First-principles data

Within HISS, a C–vacancy defect pair (CAs–VAs) in cubic GaAs (spin state with total moment 0 μB for defect charge 0 and 1 μB for defect charge -1, metastable form of the defect at charge 0) (remark: one charge is never the lowest (negative U)) is found to have a mass-weighted displacement ΔQ between charge states 0 and -1 of 4.90 amu^½ Å and a max. atomic displacement, 0/-1 of 0.54 Å.
interstitial O atom in the vicinity of the a-Al<sub>2</sub>O<sub>3</sub>/a-InGaZnO<sub>4</sub> interface (amorphous Al<sub>2</sub>O<sub>3</sub> layer, 5.0 Å away from interface 2, bonded to 1 oxygen when the charge is +2 and to 3 aluminum when it is -2) was studied in HSE06 (remark: one site in one model; a metastable level; the glass itself may hold the carrier; its depth differs with its charge; this method missed its lab check; includes rebonding), where its mass-weighted displacement ΔQ between charge states +1 and 0 equals 15.7 amu^½ Å.
Within DD-r²SCAN, Na substituting for Al (NaAl) in α-Al<sub>2</sub>O<sub>3</sub> (total magnetic moment 3 μB for q = +1 and 2 μB for q = 0) (remark: the spin is unsure) is found to have a mass-weighted displacement ΔQ between charge states +1 and 0 of 1.54 amu^½ Å and a max. atomic displacement, +1/0 of 0.15 Å.
Within HISS, a S–H defect pair (S<sub>O</sub>–H<sub>i</sub>) in α-quartz SiO<sub>2</sub> (spin state with total moment 1 μB for defect charge 0 and 0 μB for defect charge -1, metastable form of the defect at charge 0) (remark: one charge is never the lowest (negative U)) is found to have a mass-weighted displacement ΔQ between charge states 0 and -1 of 6.09 amu^½ Å and a max. atomic displacement, 0/-1 of 0.60 Å.
Pt substituting for Zr (PtZr) in monoclinic ZrO<sub>2</sub> (spin state with total moment 1 μB for defect charge -1 and 0 μB for defect charge -2, metastable form of the defect at charge -1) was studied in r2SCAN (remark: one charge is never the lowest (negative U)), where its mass-weighted displacement ΔQ between charge states -1 and -2 equals 3.03 amu^½ Å and its max. atomic displacement, -1/-2 equals 0.18 Å.
an O-vacancy defect close to the Al<sub>2</sub>O<sub>3</sub> (amorphous)/ZnO(11-20) heterointerface (0.5 Å from interface 1 on the ZnO side, at a site with 1 Al and 3 Zn nearest neighbours) was studied in HSE06 (remark: one site in one model; this method missed its lab check; includes rebonding), where its mass-weighted displacement ΔQ between charge states +2 and 0 equals 12.4 amu^½ Å.
Within HSE06, Re on Mo's site in 2H-MoS2 (P63/mmc) (net spin 0 μB at charge +1 and 1 μB at charge 0) is found to have a mass-weighted displacement ΔQ between charge states +1 and 0 of 2.41 amu^½ Å and a max. atomic displacement, +1/0 of 0.13 Å.
N on O's site near the interface of amorphous Al2O3 on amorphous InGaZn4O7 (6.4 Å into the amorphous InGaZn4O7 from interface 1, at a site bonded to 1 Ga + 1 In + 2 Zn) was studied in HSE06 (remark: one site in one model; a metastable level; includes a wider rearrangement of the stack; not converged with the cell's size; this method missed its lab check; includes rebonding), where its mass-weighted displacement ΔQ between charge states +4 and +3 equals 19.0 amu^½ Å.
interstitial H near the interface of Si3N4 on Si(001) (0.4 Å into the amorphous Si3N4 from interface 1, bonded to 1 N at charge +1, bonded to 1 Si at charge -1) was studied in HSE06 (remark: one site in one model; its depth differs with its charge; this method missed its lab check; includes rebonding), where its mass-weighted displacement ΔQ between charge states +1 and -1 equals 3.8 amu^½ Å.
The divacancy (VC–VC) in cubic diamond (C) (total magnetic moment 1 μB for q = +1 and 2 μB for q = 0) was studied in HISS (remark: the spin is unsure), where its mass-weighted displacement ΔQ between charge states +1 and 0 equals 0.36 amu^½ Å and its max. atomic displacement, +1/0 equals 0.04 Å.
Cr substituting for Ti (CrTi) in rutile (TiO<sub>2</sub>) (total magnetic moment 1 μB for q = +1 and 2 μB for q = 0) was studied in HISS (remark: depends on the cell's size), where its mass-weighted displacement ΔQ between charge states +1 and 0 equals 2.35 amu^½ Å and its max. atomic displacement, +1/0 equals 0.14 Å.
Within r2SCAN, a Ca–F defect pair (Ca<sub>Hf</sub>–F<sub>i</sub>) in baddeleyite-type HfO<sub>2</sub> (spin state with total moment 1 μB for defect charge -2 and 0 μB for defect charge -3, metastable form of the defect at charge -3) (remark: one charge is never the lowest (negative U)) is found to have a mass-weighted displacement ΔQ between charge states -2 and -3 of 3.33 amu^½ Å and a max. atomic displacement, -2/-3 of 0.37 Å.
Within HSE06, technetium incorporated on the zinc sublattice in zinc oxide (net magnetization 3 μB (q = +2), 4 μB (q = +1), metastable geometry for q = +2) is found to have a mass-weighted displacement ΔQ between charge states +2 and +1 of 2.71 amu^½ Å and a max. atomic displacement, +2/+1 of 0.23 Å.
Within HSE06, C substituting for N (CN) in Si<sub>2</sub>N<sub>2</sub>O (Cmc2<sub>1</sub>) (total magnetic moment 1 μB for q = 0 and 0 μB for q = -1) is found to have a mass-weighted displacement ΔQ between charge states 0 and -1 of 1.20 amu^½ Å and a max. atomic displacement, 0/-1 of 0.12 Å.
Cu substituting for Ti (CuTi) in tetragonal TiSrO<sub>3</sub> (I4/mcm) (total magnetic moment 0 μB for q = +1 and 1 μB for q = 0) was studied in HISS (remark: depends on the cell's size; may include a distortion of the host itself), where its mass-weighted displacement ΔQ between charge states +1 and 0 equals 2.92 amu^½ Å and its max. atomic displacement, +1/0 equals 0.18 Å.
Ni substituting for Y (NiY) in cubic Y<sub>2</sub>O<sub>3</sub> (6-coordinate Y site, mean Y–O bond length 2.28 Å, spin-only moments 1 μB (charge 0) and 2 μB (charge -1)) was studied in HSE06, where its mass-weighted displacement ΔQ between charge states 0 and -1 equals 2.74 amu^½ Å and its max. atomic displacement, 0/-1 equals 0.25 Å.